r²SCAN+rVV10 gives triclinic C16H16O14U in #2 a bulk modulus of 23 GPa. r²SCAN+rVV10 gives Tl2AgNp2Se6 in P-1 an electrons per atom (filled shells, Np 5f) of 3.9, a band centre from the Fermi level (filled shells, Np 5f) of -0.99 eV, an electrons per atom (filled shells, Se 4p) of 4.4 and a band centre from the Fermi level (filled shells, Se 4p) of -2.14 eV. r²SCAN shifted to the HSE06 gap predicts that orthorhombic Cs2PbTa2O7 (cesium lead tantalum oxide) in #44 has an onset of direct absorption at 1 per μm of 4.84 eV, a calculated onset above band gap of 0.74 eV, an onset of direct absorption at 10 per μm of 5.60 eV, a direct absorption at 589 nm of 0.00 per μm and an efficiency of an ideal solar cell 0.5 μm thick by direct absorption of 0.0 %. r2SCAN predicts that orthorhombic yttrium metaborate in #29 has a hole mass (along c) of 3.2 m_e, a hole mass (along b) of 5.4 m_e and a hole mass (along a) of 9.9 m_e.